Q: What does the Bethe-Salpeter equation for an X-ray absorption spectrum (on r²SCAN's bands) give for Ca2Ni3O8 (C2/m) (element: O, site: O2) (remark: at one of O's 3 sites)?
A: The BSE absorption cross-section at the first O K-edge peak is 3.86 Mb.

Q: What does the Bethe-Salpeter equation for an X-ray absorption spectrum (on r²SCAN's bands) give for La2PtO4 (Cmce) (remark: at one of O's 2 sites)?
A: The BSE absorption cross-section at the first O K-edge peak is 1.50 Mb.

Task: estimate the the Bethe-Salpeter equation for an X-ray absorption spectrum (on r²SCAN's bands) result for PtIn6Ge2O9 (Fm-3m) (remark: at one of O's 2 sites).
Answer: BSE absorption cross-section at the first O K-edge peak 2.25 Mb

Task: estimate the the Bethe-Salpeter equation for an X-ray absorption spectrum (on r²SCAN's bands) result for ordered Ba0.5Ca0.5TiO3 (I4mm) (remark: at one of O's 2 sites).
Answer: BSE absorption cross-section at the first O K-edge peak 1.71 Mb

Q: What does the Bethe-Salpeter equation for an X-ray absorption spectrum (on r²SCAN's bands) give for Sr4Sn3O10 (I4/mmm)?
A: The BSE absorption cross-section at the first O K-edge peak is 1.79 Mb.

Q: What does the Bethe-Salpeter equation for an X-ray absorption spectrum (on r²SCAN's bands) give for Sc3BO6 (Cmc2_1) (remark: at one of O's 4 sites)?
A: The BSE absorption cross-section at the first O K-edge peak is 1.12 Mb.

Q: What does the Bethe-Salpeter equation for an X-ray absorption spectrum (on r²SCAN's bands) give for AuIn3O6 (P-1) (remark: at one of O's 3 sites)?
A: The BSE absorption cross-section at the first O K-edge peak is 1.63 Mb.

Task: estimate the the Bethe-Salpeter equation for an X-ray absorption spectrum (on r²SCAN's bands) result for PbCu2O2 (C2/c).
Answer: BSE absorption cross-section at the first O K-edge peak 2.30 Mb

Q: What does the Bethe-Salpeter equation for an X-ray absorption spectrum (on r²SCAN's bands) give for SrNb2O4 (Pbcm) (remark: at one of O's 3 sites)?
A: The BSE absorption cross-section at the first O K-edge peak is 2.66 Mb.

Task: estimate the the Bethe-Salpeter equation for an X-ray absorption spectrum (on r²SCAN's bands) result for Ca3(AsO4)2 (P21/c) (remark: at one of O's 8 sites).
Answer: BSE absorption cross-section at the first O K-edge peak 2.06 Mb

Task: estimate the the Bethe-Salpeter equation for an X-ray absorption spectrum (on r²SCAN's bands) result for BaBiO(BO3) (Pnma) (remark: at one of O's 3 sites).
Answer: BSE absorption cross-section at the first O K-edge peak 1.36 Mb

Task: estimate the the Bethe-Salpeter equation for an X-ray absorption spectrum (on r²SCAN's bands) result for SrCeO3 (Pnma) (remark: at one of O's 2 sites).
Answer: BSE absorption cross-section at the first O K-edge peak 1.52 Mb

Task: estimate the the Bethe-Salpeter equation for an X-ray absorption spectrum (on r²SCAN's bands) result for pyrochlore La2Hf2O7 (Fd-3m) (remark: at one of O's 2 sites).
Answer: BSE absorption cross-section at the first O K-edge peak 1.97 Mb

Task: estimate the the Bethe-Salpeter equation for an X-ray absorption spectrum (on r²SCAN's bands) result for KHoO2 (R-3m).
Answer: BSE absorption cross-section at the first O K-edge peak 2.19 Mb

Q: What does the Bethe-Salpeter equation for an X-ray absorption spectrum (on r²SCAN's bands) give for HoScO3 (Pnma) (element: O, site: O1) (remark: at one of O's 2 sites)?
A: The BSE absorption cross-section at the first O K-edge peak is 1.61 Mb.

Task: estimate the the Bethe-Salpeter equation for an X-ray absorption spectrum (on r²SCAN's bands) result for TiSn2O6 (P42/mnm) (remark: at one of O's 2 sites).
Answer: BSE absorption cross-section at the first O K-edge peak 0.76 Mb

Task: estimate the the Bethe-Salpeter equation for an X-ray absorption spectrum (on r²SCAN's bands) result for ilmenite-type CaSnO3.
Answer: BSE absorption cross-section at the first O K-edge peak 1.65 Mb

Q: What does the Bethe-Salpeter equation for an X-ray absorption spectrum (on r²SCAN's bands) give for Ba3In2O6 (I4/mmm) (remark: at one of O's 2 sites)?
A: The BSE absorption cross-section at the first O K-edge peak is 0.92 Mb.

Q: What does the Bethe-Salpeter equation for an X-ray absorption spectrum (on r²SCAN's bands) give for Rb2Na3InO4 (Pnnm)?
A: The BSE absorption cross-section at the first O K-edge peak is 0.91 Mb.

Q: What does the Bethe-Salpeter equation for an X-ray absorption spectrum (on r²SCAN's bands) give for K2MoO4 (C2/m) (remark: at one of O's 3 sites)?
A: The BSE absorption cross-section at the first O K-edge peak is 2.97 Mb.

Q: What does the Bethe-Salpeter equation for an X-ray absorption spectrum (on r²SCAN's bands) give for MgHfO3 (R-3)?
A: The BSE absorption cross-section at the first O K-edge peak is 1.64 Mb.

Task: estimate the the Bethe-Salpeter equation for an X-ray absorption spectrum (on r²SCAN's bands) result for alpha-SrSiO3 (C2/c) (remark: at one of O's 5 sites).
Answer: BSE absorption cross-section at the first O K-edge peak 2.22 Mb

Q: What does the Bethe-Salpeter equation for an X-ray absorption spectrum (on r²SCAN's bands) give for BaCu2O2 (I41/amd)?
A: The BSE absorption cross-section at the first O K-edge peak is 2.72 Mb.

Q: What does the Bethe-Salpeter equation for an X-ray absorption spectrum (on r²SCAN's bands) give for BaLa2PdO5 (P4/mbm) (remark: at one of O's 2 sites)?
A: The BSE absorption cross-section at the first O K-edge peak is 1.42 Mb.

Task: estimate the the Bethe-Salpeter equation for an X-ray absorption spectrum (on r²SCAN's bands) result for Ti2Sn3O10 (Cmm2) (remark: at one of O's 10 sites).
Answer: BSE absorption cross-section at the first O K-edge peak 0.87 Mb

Q: What does the Bethe-Salpeter equation for an X-ray absorption spectrum (on r²SCAN's bands) give for K2NiF4-type Ba2SnO4 (remark: at one of O's 2 sites)?
A: The BSE absorption cross-section at the first O K-edge peak is 1.63 Mb.

Task: estimate the the Bethe-Salpeter equation for an X-ray absorption spectrum (on r²SCAN's bands) result for Hg2PO3F (Ibam) (remark: at one of O's 2 sites).
Answer: BSE absorption cross-section at the first O K-edge peak 1.08 Mb

Task: estimate the the Bethe-Salpeter equation for an X-ray absorption spectrum (on r²SCAN's bands) result for NaAlO2 (Pna21) (remark: at one of O's 2 sites).
Answer: BSE absorption cross-section at the first O K-edge peak 1.85 Mb

Task: estimate the the Bethe-Salpeter equation for an X-ray absorption spectrum (on r²SCAN's bands) result for LiSr3SbO6 (R-3c).
Answer: BSE absorption cross-section at the first O K-edge peak 1.38 Mb

Q: What does the Bethe-Salpeter equation for an X-ray absorption spectrum (on r²SCAN's bands) give for HfSnO4 (P2/c) (remark: at one of O's 2 sites)?
A: The BSE absorption cross-section at the first O K-edge peak is 1.71 Mb.

Task: estimate the the Bethe-Salpeter equation for an X-ray absorption spectrum (on r²SCAN's bands) result for ZnBeO2 (Pna2_1) (element: O, site: O2) (remark: at one of O's 2 sites).
Answer: BSE absorption cross-section at the first O K-edge peak 1.41 Mb

Task: estimate the the Bethe-Salpeter equation for an X-ray absorption spectrum (on r²SCAN's bands) result for NbSbO5 (C2/c) (remark: at one of O's 3 sites).
Answer: BSE absorption cross-section at the first O K-edge peak 1.76 Mb